Computed values

Sc4Rh2Ir (R-3m); r²SCAN; electric field gradient (EFG) V_zz at iridium nuclei: -1.47 ×10²¹ V/m²; η_Q(Ir): 0.00; unsigned quadrupole coupling constant (QCC) of Ir: 29.0 MHz; highest pure quadrupole resonance frequency of iridium: 14.5 MHz
Pd4AuS (C2/c); r²SCAN; electric field gradient (EFG) V_zz at gold nuclei: 2.93 ×10²¹ V/m²; η_Q(Au): 0.05; unsigned quadrupole coupling constant (QCC) of Au: 38.7 MHz; highest pure quadrupole resonance frequency of gold: 19.4 MHz
BaIrSn2Ge (I4mm); r²SCAN; electric field gradient (EFG) V_zz at iridium nuclei: -1.78 ×10²¹ V/m²; η_Q(Ir): 0.00
Sr2PtGa4Sn2 (I4/mmm); r²SCAN; electric field gradient (EFG) V_zz at platinum nuclei: 2.36 ×10²¹ V/m²; η_Q(Pt): 0.00
TiAu3Zn5 (P63/mcm); r²SCAN; electric field gradient (EFG) V_zz at gold nuclei: -21.2 ×10²¹ V/m²; η_Q(Au): 0.55
V4AuGaC2 (P-6m2); r²SCAN; electric field gradient (EFG) V_zz at carbon nuclei: 0.08 ×10²¹ V/m²
AuSn3Te2 (I4/mmm); r2SCAN+rVV10; electric field gradient (EFG) V_zz at gold nuclei: -11.9 ×10²¹ V/m²; η_Q(Au): 0.00; unsigned quadrupole coupling constant (QCC) of Au: 157 MHz; highest pure quadrupole resonance frequency of gold: 78.4 MHz
MgPt2Au (I4/mmm); r²SCAN; electric field gradient (EFG) V_zz at gold nuclei: -14.3 ×10²¹ V/m²; η_Q(Au): 0.00; unsigned quadrupole coupling constant (QCC) of Au: 189 MHz; highest pure quadrupole resonance frequency of gold: 94.6 MHz
RbTlHgCl6 (P312); r2SCAN+rVV10; electric field gradient (EFG) V_zz at mercury nuclei: 1.05 ×10²¹ V/m²; η_Q(Hg): 0.00; unsigned quadrupole coupling constant (QCC) of Hg: 9.81 MHz; highest pure quadrupole resonance frequency of mercury: 4.91 MHz
Co2Ni5Ir (Immm); r²SCAN; electric field gradient (EFG) V_zz at iridium nuclei: 10.4 ×10²¹ V/m²; η_Q(Ir): 0.99
Pd14PtIn (Amm2); r²SCAN; electric field gradient (EFG) V_zz at platinum nuclei: 1.74 ×10²¹ V/m²; η_Q(Pt): 0.83
Ba2Sr5Zn (Pbam); r²SCAN; electric field gradient (EFG) V_zz at barium nuclei: -3.44 ×10²¹ V/m²; η_Q(Ba): 0.35; unsigned quadrupole coupling constant (QCC) of Ba: 19.6 MHz; highest pure quadrupole resonance frequency of barium: 10.0 MHz; electric field gradient (EFG) V_zz at zinc nuclei: 1.33 ×10²¹ V/m²; η_Q(Zn): 0.63
NiRh2Ir2 (Immm); r²SCAN; electric field gradient (EFG) V_zz at iridium nuclei: -6.73 ×10²¹ V/m²; η_Q(Ir): 0.51; unsigned quadrupole coupling constant (QCC) of Ir: 133 MHz; highest pure quadrupole resonance frequency of iridium: 69.2 MHz
Mg2Zr3NiIr2Al (Amm2); r²SCAN; electric field gradient (EFG) V_zz at iridium nuclei: 31.6 ×10²¹ V/m²; η_Q(Ir): 0.43; unsigned quadrupole coupling constant (QCC) of Ir: 624 MHz; highest pure quadrupole resonance frequency of iridium: 321 MHz
K2AuBr2Cl2 (Fmmm); r2SCAN+rVV10; electric field gradient (EFG) V_zz at gold nuclei: 21.4 ×10²¹ V/m²; η_Q(Au): 0.16
Ba2CaOsN4 (Pmmn); r²SCAN; electric field gradient (EFG) V_zz at osmium nuclei: -25.5 ×10²¹ V/m²; η_Q(Os): 0.17; unsigned quadrupole coupling constant (QCC) of Os: 531 MHz; highest pure quadrupole resonance frequency of osmium: 267 MHz
Ca2Cu3AuAs4 (P-4m2); r²SCAN; electric field gradient (EFG) V_zz at gold nuclei: -2.81 ×10²¹ V/m²; η_Q(Au): 0.00
Ag15AuIn4 (P4/mmm); r²SCAN; electric field gradient (EFG) V_zz at gold nuclei: 2.10 ×10²¹ V/m²; η_Q(Au): 0.00; unsigned quadrupole coupling constant (QCC) of Au: 27.8 MHz; highest pure quadrupole resonance frequency of gold: 13.9 MHz
PbCuOsO5 (C2/c); r2SCAN+U; electric field gradient (EFG) V_zz at osmium nuclei: 18.3 ×10²¹ V/m²; η_Q(Os): 0.62; unsigned quadrupole coupling constant (QCC) of Os: 381 MHz; highest pure quadrupole resonance frequency of osmium: 203 MHz
La3IrZn3 (C2/m); r²SCAN; electric field gradient (EFG) V_zz at iridium nuclei: -25.4 ×10²¹ V/m²; η_Q(Ir): 0.01; unsigned quadrupole coupling constant (QCC) of Ir: 502 MHz; highest pure quadrupole resonance frequency of iridium: 251 MHz
Rb2BaOs2O7 (I4/mmm); r²SCAN; electric field gradient (EFG) V_zz at osmium nuclei: -17.8 ×10²¹ V/m²; η_Q(Os): 0.00; unsigned quadrupole coupling constant (QCC) of Os: 370 MHz; highest pure quadrupole resonance frequency of osmium: 185 MHz
Sr2RhPt3In4 (P-4m2); r²SCAN; electric field gradient (EFG) V_zz at rhodium nuclei: 1.49 ×10²¹ V/m²
HfPt5Au2 (I4/mmm); r²SCAN; electric field gradient (EFG) V_zz at gold nuclei: 2.37 ×10²¹ V/m²; η_Q(Au): 0.00
YAu6Si2 (P4/mmm); r²SCAN; electric field gradient (EFG) V_zz at silicon nuclei: 0.34 ×10²¹ V/m²